Computed values

| Compound | System | Method | Remark | Log10 of the uptake rate on Cu(111) over that on SiO2 (150 °C) | Log10 of the uptake rate on Cu(111) over that on SiO2 (250 °C) | Log10 of the uptake rate on Cu(111) over that on SiO2 (350 °C) |
|---|---|---|---|---|---|---|
| bare Cu(111) versus amorphous SiO2 with 4.1 OH per nm² | initial uptake of (cyclopentadienyl)tris(dimethylamido)hafnium after the inhibitor benzotriazole (100 Pa; a layer with a one-molecule gap in each cell wherever it stays), precursor at 10 Pa | transition-state theory on r2SCAN+rVV10 (no better than guessing on published processes) | this method missed its lab check on sticking probabilities; first steps on ideal surfaces, not a film's selectivity; one patch of a glass that a learned potential made; the slab has a lower form; this approach missed its lab check on selectivity; uptake on Cu(111) is rough; uptake on SiO2 is rough | -23.1 | -18.6 | -15.2 |